Computed values

Calculations on an O atom (bonded to 1 In, 1 Ga and 2 Zn; 2.98 Å from the defect) at an O vacancy holding one H (charge -1; as H on metal; the missing O was bonded to 2 In and 1 Zn; nearest metals In at 1.4 Å, In at 2.4 Å, Zn at 2.6 Å, Ga at 3.1 Å and In at 3.7 Å) in a-InGaZnO4 at a low density of 4.75 g/cm³ with r2SCAN (remark: not checked against measurements; a learned potential made the glass; metals trap two of the electrons, and in HSE06 such forms are almost never as stable as charge +1; without the cell's charged background, about 0.2 eV higher per unit of positive charge; with the core hole its sign may differ) yield an initial-state O 1s core-level binding energy shift relative to the O average in the defect-free film of 0.25 eV and an O 1s BE shift (initial state only, same atom, defective minus pristine) of -0.44 eV.